Relaxed structures from a DFT study of an O vacancy holding one H in amorphous In-Mg-Zn oxide (In:Mg:Zn = 3:1:2)

They can include metastable forms and reference structures, such as a clean host or a free molecule. Learned potentials proposed many of the starting structures, and made any amorphous part.

A periodic cell (HIn36Mg12O89Zn24, charge +1), relaxed in HSE06:
162
Lattice="12.78 0 0 0 12.78 0 0 0 12.78" pbc="T T T"
O 11.015 10.122 0.005
Zn 8.488 3.376 0.237
Zn 1.671 4.538 0.26
In 10.961 4.886 0.45
O 4.988 1.393 0.51
O 10.431 2.705 0.499
Zn 4.668 9.104 0.596
O 8.675 7.919 0.662
O 9.477 12.557 0.706
O 3.265 3.498 0.802
Mg 7.782 11.328 0.846
In 4.497 11.996 0.937
O 11.501 6.869 0.97
O 8.912 5.063 1.141
Mg 11.37 11.639 1.142
In 7.155 6.482 1.183
O 0.605 11.431 1.153
O 2.417 6.308 1.445
O 0.05 4.517 1.467
In 12.617 2.454 1.605
O 5.668 5.046 1.663
Mg 1.617 9.88 1.742
O 5.567 7.884 1.753
O 3.583 10.329 1.823
O 8.06 2.473 1.994
O 6.312 12.414 1.969
O 11.863 0.676 2.07
Zn 6.365 1.593 2.075
In 9.789 1.206 2.257
In 0.485 6.437 2.327
In 9.867 7.498 2.361
O 0.356 8.499 2.379
O 8.033 10.334 2.563
Zn 3.302 3.052 2.664
In 4.188 6.496 2.676
O 1.608 2.009 2.893
Zn 6.903 8.765 2.987
Mg 0.359 12.225 2.962
In 9.089 4.208 3.091
O 11.437 11.114 3.096
O 7.941 7.081 3.163
O 5.11 2.385 3.345
O 10.694 2.879 3.34
O 10.546 5.707 3.315
Zn 6.435 11.39 3.618
O 3.472 4.654 3.74
O 1.488 10.77 3.746
O 3.283 8.07 3.853
O 10.358 8.704 3.97
In 3.565 10.178 4.001
In 9.56 10.917 3.998
In 12.385 9.555 4.056
O 9.611 0.382 4.19
In 5.492 4.241 4.34
O 0.774 5.958 4.325
O 5.72 9.475 4.404
O 5.556 6.328 4.489
O 4.602 12.012 4.487
O 7.68 4.309 4.613
Zn 5.107 1.158 4.846
Zn 11.72 5.487 4.825
In 1.579 1.997 4.932
Mg 7.464 6.33 4.877
Zn 1.783 7.611 4.975
O 7.737 11.379 5.078
In 10.872 1.984 5.183
Zn 2.356 5.065 5.27
O 12.677 1.027 5.524
Mg 4.583 7.742 5.474
O 3.331 1.342 5.725
Zn 8.369 0.296 5.782
O 0.444 8.73 5.784
O 10.486 10.44 5.889
O 6.628 1.236 6.09
In 9.945 8.393 6.111
Zn 7.583 2.988 6.222
O 11.375 3.961 6.153
O 3.015 6.649 6.194
O 11.142 6.66 6.246
O 1.696 3.534 6.349
O 5.227 3.61 6.299
O 3.389 9.885 6.258
In 6.606 10.13 6.265
O 9.335 1.956 6.529
O 8.401 6.927 6.501
In 3.706 12.108 6.484
Zn 1.519 9.907 6.932
In 9.74 5.253 7.086
O 5.683 8.377 7.057
Mg 3.517 2.796 7.183
Zn 0.193 0.275 7.295
Mg 12.589 7.601 7.33
O 1.729 11.821 7.265
O 8.304 9.522 7.416
O 5.5 11.452 7.42
O 8.001 4.261 7.622
In 0.043 4.006 7.709
In 9.915 10.889 7.857
O 8.469 12.524 7.882
Zn 2.765 6.226 8.046
Zn 4.218 9.243 8.047
O 11.264 12.591 8.049
In 6.473 0.393 8.084
In 5.844 4.418 8.12
O 10.977 8.617 8.052
O 0.712 6.03 8.155
O 3.787 0.839 8.265
In 7.333 7.861 8.285
O 3.708 4.452 8.422
In 9.846 1.304 8.477
O 1.044 8.953 8.603
O 10.702 5.546 8.916
O 6.234 2.458 8.98
O 11.291 2.772 8.97
O 6.373 6.136 9.124
O 0.805 0.827 9.198
O 3.487 7.711 9.155
In 2.419 12.294 9.264
Mg 10.434 7.383 9.451
Zn 12.192 9.406 9.483
O 1.016 3.804 9.577
O 3.734 10.597 9.583
O 10.816 10.733 9.818
Mg 12.167 12.231 9.848
Zn 4.644 1.517 9.861
O 8.652 7.482 9.997
O 6.28 8.925 10.022
Zn 10.197 4.031 10.071
O 6.002 0.066 10.172
Mg 2.929 4.307 10.238
In 0.079 5.763 10.205
O 9.04 1.408 10.421
In 2.312 9.165 10.36
O 1.026 11.078 10.414
Mg 7.737 5.805 10.524
In 5.008 7.102 10.548
In 12.741 2.3 10.576
In 5.716 10.846 10.556
O 11.954 7.697 10.66
In 7.266 2.38 10.812
O 3.597 2.59 10.925
O 8.537 4.148 11.064
O 4.414 5.23 11.203
O 11.64 4.489 11.348
O 11.828 0.562 11.38
Zn 9.877 10.787 11.449
O 1.724 5.694 11.466
In 7.835 8.552 11.635
O 8.045 10.594 11.73
O 3.843 8.332 11.804
O 6.712 6.755 11.902
Zn 10.115 1.068 12.042
Zn 1.167 11.629 12.215
O 1.367 8.901 12.369
O 2.954 12.5 12.352
H 5.495 1.27 12.476
O 0.891 2.527 12.52
Zn 2.451 7.186 12.511
In 2.792 1.728 12.559
In 12.141 8.489 12.629
O 5.611 10.664 12.615
In 5.115 4.043 12.668

A periodic cell (HIn36Mg12O89Zn24, charge +1), relaxed in r2SCAN:
162
Lattice="12.78 0 0 0 12.78 0 0 0 12.78" pbc="T T T"
Zn 8.614 3.409 0.152
H 8.242 0.715 0.342
Zn 1.712 4.577 0.392
In 11.069 5.061 0.371
O 8.959 0.09 0.544
O 10.499 2.643 0.458
Mg 7.373 11.351 0.648
Zn 4.744 9.056 0.653
O 8.558 8.083 0.79
In 4.233 11.992 0.825
O 3.258 3.462 0.867
O 9.077 5.103 0.948
O 11.498 7.097 0.949
O 0.862 11.436 1.102
In 7.147 6.421 1.151
Mg 11.699 11.506 1.352
O 0.032 4.603 1.474
O 2.369 6.336 1.481
Mg 1.669 9.681 1.469
O 3.091 0.686 1.629
O 5.631 5.011 1.631
O 6.123 12.714 1.637
In 12.467 2.514 1.66
O 5.672 7.872 1.831
O 3.561 10.225 1.793
O 11.787 0.578 1.987
O 8.112 2.615 1.951
Zn 6.445 1.734 2.114
In 9.787 1.28 2.265
In 0.383 6.554 2.4
In 9.813 7.599 2.412
O 7.694 10.598 2.418
Mg 1.449 12.69 2.532
Zn 3.294 2.784 2.667
In 4.176 6.431 2.676
O 0.541 8.615 2.694
O 11.087 10.469 2.858
O 1.365 2.013 3.006
In 9.116 4.451 3.049
O 8.105 6.382 3.031
Zn 6.953 8.877 3.025
O 10.828 5.901 3.226
O 10.72 2.988 3.292
O 5.169 2.36 3.374
Zn 6.342 11.629 3.449
O 3.469 4.511 3.731
O 3.312 8.056 3.846
In 9.361 10.868 3.916
O 1.602 11.2 3.887
O 8.941 8.683 4.048
In 3.578 10.174 3.983
O 9.642 0.376 4.145
In 12.613 10.03 4.179
In 5.509 4.211 4.368
O 0.831 5.953 4.37
O 5.68 9.37 4.436
O 4.67 12.01 4.447
O 5.563 6.303 4.471
O 7.74 4.249 4.7
Zn 5.119 1.141 4.88
Zn 11.793 5.51 4.863
Mg 7.468 6.327 4.859
Zn 1.767 7.656 4.919
In 1.55 2.052 5.029
O 7.632 11.489 4.99
In 10.871 2.048 5.153
Zn 2.43 5.088 5.257
Mg 4.607 7.747 5.45
O 3.334 1.327 5.744
O 10.606 10.38 5.674
Zn 8.375 0.315 5.764
O 12.642 1.22 5.769
O 0.5 8.841 5.77
In 9.792 8.397 6.027
O 6.633 1.261 6.11
O 11.354 4.015 6.139
Zn 7.609 2.994 6.247
O 3.025 6.685 6.199
O 11.076 6.739 6.167
O 3.393 9.929 6.248
In 6.55 10.172 6.191
O 5.21 3.61 6.343
O 1.758 3.588 6.415
O 9.345 1.949 6.505
In 3.67 12.119 6.535
O 8.321 6.85 6.563
Zn 1.563 9.924 7.021
In 9.708 5.242 7.058
O 5.66 8.4 7.077
Mg 12.578 7.654 7.247
Mg 3.53 2.795 7.252
O 8.304 9.539 7.292
Zn 0.27 0.321 7.396
O 5.49 11.471 7.441
O 1.751 11.824 7.413
In 0.055 3.987 7.696
O 8.05 4.171 7.747
In 9.978 10.851 7.738
O 8.48 12.494 7.824
Zn 2.765 6.2 8.033
O 10.957 8.7 7.966
Zn 4.177 9.211 8.042
O 11.285 12.556 8.003
In 6.47 0.416 8.089
O 0.683 6.035 8.097
In 5.875 4.388 8.161
O 3.79 0.897 8.343
In 7.311 7.877 8.27
In 9.849 1.27 8.443
O 3.731 4.453 8.506
O 1.038 8.864 8.577
O 10.7 5.557 8.878
O 11.299 2.74 8.987
O 6.244 2.436 9.054
O 6.37 6.133 9.141
O 3.461 7.682 9.18
O 0.793 0.82 9.28
Mg 10.428 7.426 9.344
Zn 12.215 9.47 9.43
In 2.467 12.323 9.475
O 1.058 3.801 9.57
O 3.73 10.534 9.566
O 10.744 10.721 9.77
Mg 12.129 12.19 9.797
Zn 4.639 1.517 9.959
Zn 10.164 4.03 10.003
O 8.669 7.482 9.978
O 6.29 8.904 10.031
O 6.051 0.067 10.2
In 0.086 5.78 10.154
Mg 2.929 4.335 10.313
O 9.118 1.274 10.441
In 2.28 9.14 10.381
O 0.881 10.931 10.366
Mg 7.778 5.759 10.479
In 5.689 10.834 10.508
In 12.76 2.325 10.598
In 5.019 7.114 10.552
O 11.921 7.721 10.575
In 7.274 2.182 10.884
O 8.506 4.044 11.007
O 3.774 2.67 11.135
O 11.622 4.488 11.279
O 4.317 5.346 11.338
Zn 9.806 10.873 11.387
O 11.996 0.415 11.468
O 1.664 5.658 11.504
In 7.852 8.539 11.629
O 7.986 10.608 11.661
O 2.851 12.558 11.682
O 6.777 6.715 11.883
O 3.861 8.349 11.854
Zn 10.31 1.124 11.979
Zn 0.898 11.87 12.065
O 1.334 8.802 12.403
Zn 2.512 7.106 12.489
In 12.05 8.616 12.456
In 2.67 1.68 12.595
O 0.807 2.561 12.563
In 5.056 3.983 12.638
O 5.529 10.711 12.605
O 11.122 10.399 12.652

A periodic cell (HIn36Mg12O89Zn24, charge +1), relaxed in HSE06:
162
Lattice="12.78 0 0 0 12.78 0 0 0 12.78" pbc="T T T"
Zn 8.617 3.438 0.16
H 8.217 0.729 0.364
Zn 1.696 4.556 0.363
In 11.079 5.031 0.422
O 8.951 0.127 0.547
O 10.508 2.691 0.458
Zn 4.772 9.063 0.634
Mg 7.42 11.341 0.665
O 3.253 3.458 0.845
O 8.582 8.036 0.773
In 4.307 12.001 0.838
O 9.08 5.119 0.975
O 11.542 7.06 0.999
In 7.137 6.427 1.138
O 0.913 11.473 1.098
Mg 1.729 9.702 1.376
Mg 11.754 11.516 1.384
O 0.055 4.576 1.5
O 2.416 6.34 1.458
O 3.163 0.698 1.575
In 12.486 2.485 1.64
O 5.614 5.033 1.578
O 6.167 12.709 1.659
O 5.684 7.885 1.832
O 3.601 10.244 1.779
O 11.732 0.602 1.92
O 8.113 2.617 1.954
Zn 6.441 1.746 2.124
In 9.776 1.286 2.282
In 0.477 6.565 2.366
In 9.787 7.517 2.41
O 7.74 10.59 2.435
Mg 1.594 12.67 2.522
O 0.59 8.639 2.575
Zn 3.303 2.812 2.653
In 4.206 6.435 2.674
O 1.393 1.964 3.004
O 8.048 6.385 3.036
Zn 6.999 8.865 3.035
O 11.176 10.588 2.96
In 9.075 4.428 3.055
O 10.744 5.833 3.244
O 10.693 2.97 3.314
O 5.167 2.367 3.387
Zn 6.389 11.622 3.465
O 3.47 4.524 3.723
O 3.323 8.05 3.852
O 1.699 11.204 3.883
O 9.028 8.677 4.02
In 3.635 10.153 3.97
In 9.402 10.866 3.96
In 12.753 10.009 4.086
O 9.623 0.386 4.154
O 0.815 5.99 4.344
In 5.48 4.2 4.409
O 5.707 9.353 4.445
O 4.689 11.999 4.438
O 5.552 6.281 4.481
O 7.701 4.229 4.688
Zn 11.772 5.533 4.846
Zn 5.114 1.135 4.89
Mg 7.455 6.292 4.869
In 1.533 2.014 5.029
Zn 1.796 7.648 4.964
O 7.645 11.465 5.011
In 10.85 2.06 5.167
Zn 2.402 5.074 5.239
Mg 4.617 7.728 5.453
O 3.315 1.304 5.737
O 0.487 8.852 5.734
Zn 8.374 0.303 5.78
O 12.617 1.234 5.773
O 10.491 10.398 5.774
In 9.778 8.412 6.045
O 6.634 1.263 6.117
O 11.343 4.036 6.155
O 3.025 6.66 6.198
O 11.063 6.756 6.164
O 3.377 9.925 6.242
In 6.544 10.168 6.205
Zn 7.625 2.987 6.253
O 1.73 3.573 6.389
O 5.171 3.599 6.361
O 9.351 1.944 6.532
In 3.65 12.105 6.517
O 8.317 6.862 6.55
Zn 1.538 9.933 7.01
In 9.706 5.269 7.072
O 5.646 8.395 7.078
Mg 3.502 2.783 7.256
Mg 12.548 7.666 7.25
O 8.258 9.528 7.339
Zn 0.223 0.296 7.388
O 5.47 11.49 7.407
O 1.735 11.831 7.389
In 0.043 3.999 7.691
O 8.022 4.213 7.712
In 9.921 10.849 7.789
O 8.463 12.507 7.851
Zn 2.749 6.199 8.038
O 10.938 8.682 7.994
Zn 4.151 9.199 8.024
O 11.251 12.549 8.031
In 6.463 0.408 8.085
O 0.659 6.039 8.108
In 5.857 4.377 8.16
O 3.748 0.903 8.347
In 7.293 7.867 8.269
In 9.846 1.27 8.466
O 3.716 4.45 8.505
O 1.021 8.873 8.563
O 10.678 5.562 8.889
O 6.243 2.43 9.046
O 11.29 2.745 9.004
O 6.346 6.128 9.134
O 3.441 7.686 9.185
O 0.769 0.808 9.267
Mg 10.414 7.421 9.37
Zn 12.195 9.454 9.442
O 3.7 10.535 9.548
In 2.439 12.325 9.452
O 1.034 3.8 9.56
O 10.73 10.713 9.792
Mg 12.11 12.18 9.802
Zn 4.632 1.51 9.946
Zn 10.168 4.039 10.037
O 8.646 7.479 9.972
O 6.285 8.921 10.035
O 6.021 0.036 10.166
In 0.062 5.78 10.159
Mg 2.914 4.341 10.304
O 9.107 1.33 10.447
In 2.262 9.148 10.362
O 0.87 10.933 10.361
Mg 7.755 5.77 10.474
In 5.016 7.133 10.536
In 5.634 10.827 10.492
In 12.763 2.305 10.571
O 11.905 7.719 10.604
In 7.267 2.225 10.873
O 8.485 4.069 11.011
O 3.79 2.693 11.124
O 11.606 4.537 11.307
O 4.275 5.389 11.338
O 11.974 0.423 11.455
O 1.639 5.648 11.493
Zn 9.871 10.822 11.458
In 7.851 8.53 11.625
O 2.834 12.592 11.631
O 8.054 10.563 11.725
O 3.877 8.367 11.84
O 6.76 6.73 11.874
Zn 10.299 1.149 11.998
Zn 0.894 11.91 12.049
Zn 2.566 7.069 12.444
O 1.355 8.784 12.357
O 0.814 2.536 12.538
In 12.086 8.569 12.497
In 2.689 1.686 12.563
In 5.03 4.013 12.608
O 5.556 10.732 12.585
O 11.194 10.361 12.715
